Simulation summary

TiRu [Pm-3m], Sn_Ru center, Δμ_i ≤ 0 and vacancy E_f ≥ 0 as the only bounds on the rich limits, no limits from other compounds by PBEsol on r2SCAN geometries (remark: not checked against measurements) → solution energy of Sn under Ru-rich conditions, relative to bulk Sn 1.85 eV, solution energy of Sn under Ti-rich conditions, relative to bulk Sn 0.34 eV
gas-phase adduct of Al(CH3)2Cl with CH3SH preceding protonolysis to Al(CH3S)(CH3)Cl and CH4, 2S+1 = 1 by PW6B95-D3(BJ)//ωB97X-D3(BJ) (remark: not checked against measurements) → H − H(separated reactants) at 298 K -70.2 kJ/mol
bare (001) surface of monoclinic HfO2, N atom (in C10H30N5Ta; bonded to 2 C and Ta, and to Hf of the surface; N-C 1.47 Å, N-Ta 2.32 Å, N-surface Hf 2.16 Å) of reacted Ta(NMe2)5 (split into C8H24N4Ta (on Hf and O) and C2H6N (on Hf)), surface coverage 0.95 nm⁻² by HSE06 ΔSCF on r2SCAN+rVV10 geometries (remark: not checked against measurements; the surface is metastable, as it has a lower form; includes a rearrangement of the slab; other products may be lower) → N 1s BE shift, ref. N bonded to 2 C and Ta in gaseous Ta(NMe2)5, averaged over 5 such atoms 0.71 eV
NiCl2(g) + HN(CH3)2(g) → Ni(N(CH3)2)Cl(g) + HCl(g) by PBE0-D3(BJ)//ωB97X-D3(BJ) (remark: the same calculation in ωB97M-V missed its lab check on transition metals' reaction enthalpies) → Δ_rH(298 K) 51.9 kJ/mol
rutile germanium dioxide [P42/mnm], Mo_Ge center, net spin moment: 0 μB for charge +2, 1 μB for charge +1 by r2SCAN meta-GGA (remark: this method missed its lab check) → (2+/+) thermodynamic transition level above the valence band edge 0.06 eV, (2+/+) thermodynamic transition level below the conduction band edge 2.44 eV
pristine TiN(100), surface Ti atom (bonded to 5 N, and to I of the adsorbate; level with the adsorbate-free surface's top heavy atom) beside reacted HI (split into I (on Ti) and H (on Ti)), surface coverage 0.86 nm⁻² by r2SCAN ΔSCF on r2SCAN+rVV10 geometries (remark: its lab check passed, but had no case like this; other products may be lower) → Ti 2p3/2 CLS relative to the substrate component 0.35 eV, ΔBE_initial(Ti 2p3/2) vs. substrate peak 0.45 eV, Ti 2p3/2 core-level shift from the substrate line (final-state part only) -0.10 eV
ZnSe (F-43m) with Al replacing 3.12% of the Zn atoms (6.9×10²⁰ cm⁻³), regularly spaced neutral dopants, constrained to the pristine r2SCAN cell, no SO coupling by HSE06 on r2SCAN geometries (remark: not checked against measurements) → E_F − E_C (rigid-band approximation, undoped host at the same electron concentration) 1.194 eV, g(E_F) of the undoped host in the rigid-band model at equal electron concentration 1.7e+21 per eV per cm³
rhenium in place of an nickel atom in amorphous Ni50Ta50, averaged over sites by r2SCAN meta-GGA (remark: not checked against measurements; a learned potential made the glass; only 2 sites gave a value) → substitution energy relative to bulk Re and bulk Ni 0.58 eV
amorphous-phase HfOF2, reaction HfH2* + F* + SiH4(g) → HfH3* + SiH3F(g) at a top Hf atom (originally bonded to 6 F), cell area 1.39 nm² by r2SCAN+rVV10 (remark: not checked against measurements; one site of one small amorphous model) → ΔE of ligand uptake 0.30 eV
hydroxylated α-Al2O3(0001), with 15.3 bridging OH per nm², reaction O-H* + O-BCl2* → (O)2BCl* + HCl (later ligand exchange; following O-H* + BCl3 → O-BCl2* + HCl; the grafted B is bonded to one O of the surface), 1.37 nm² cell by RPBE//r2SCAN+rVV10 (remark: not checked against measurements) → ΔE_rxn (separated products, best site found) -0.52 eV
rutile titanium dioxide, Pd_Ti center, net spin moment: 0 μB for charge 0, 1 μB for charge -1 by DD-r2SCAN (remark: depends on the cell's size; the host also self-traps holes; such values missed their lab check) → vertical emission energy for radiative hole capture at charge state -1 0.91 eV, vertical photoionisation energy for hole release from charge state 0 2.77 eV
amorphous phase of GeS2, reaction Ge-S + NH3 → Ge-NH2 + H-S of one molecule with one Ge-S bond, site selected as typical, Ge–S distance 2.22 Å, first shell of 4 S for the attacked Ge and 2 Ge for the leaving S, Ge–S–Ge = 100° by rev-vdW-DF2 on r2SCAN+rVV10 geometries (remark: the same calculation in r2SCAN+rVV10 missed its lab check on reaction energies; a learned potential made the glass; other bonds change too) → overall reaction energy from the free gas molecule and guest-free glass to the product (negative if downhill) 0.78 eV